Calculated properties

Task: estimate the r²SCAN+rVV10 result for a 2-atom Ru cluster on α-cristobalite SiO2(101) with 4.9 Si-CH3 per nm² (remark: this method missed its lab check; reactions weren't searched for, so a lower one may exist).
Answer: energy of a form that breaks surface bonds, relative to the lowest intact form -1.71 eV

Q: What does r²SCAN+rVV10 give for 2-atom Ta cluster on CH3-covered Si(111) with full coverage of one CH3 on each top-layer Si atom (remark: a lower structure may have been missed; this method missed its lab check; reactions weren't searched for, so a lower one may exist)?
A: The energy of a form that breaks surface bonds, relative to the lowest intact form is -5.51 eV.